* Hf₂TiSe₆ (space group R-3), nanosheet, layer number N = 1: optB86b-vdW (remark: doubtful: it includes the strain energy of another functional's geometry) energy of formation -1.18 eV per atom
* Pt2GeSi (space group Pmc21), neutral Ge interstitial, 32-atom cell, from the pure elements: PBEsol defect formation energy 3.90 eV